{"formula": "Mn3ReO6", "sg": "P1", "xc": "r²SCAN+U", "calculated band gap Eg [eV]": 0.5}